Calculated properties

| Formula | Space group | Method | Remark | Bulk modulus B [GPa] |
|---|---|---|---|---|
| SnGeSi6 | P-42m | PET-OMAD-S (machine-learned potential) | - | 77 |
| Sc4Ag4Al3In | #44 | DFT-PBEsol | doubtful: it relaxed to a cell whose proportions differ from the given one's by over 8% | 90 |